* RhRu3 (space group P-6m2, hexagonal): LAK calculated band gap 0.00 eV
* Ga3P2As (space group P3m1), (11-20) surface, 7.8 Å film: HSE06@PBE calculated band gap 1.77 eV
* ordered SnTe0.5S0.5 (space group P4/mmm, tetragonal): LDA (VWN) calculated band gap 0.00 eV
* beta-Si3N4 (space group P63/m), (0001) surface, 7.3 Å film: DFT-PBE calculated band gap 1.95 eV [lab value: bulk Si3N4 (amorphous): band gap 5.0 eV (298 K)]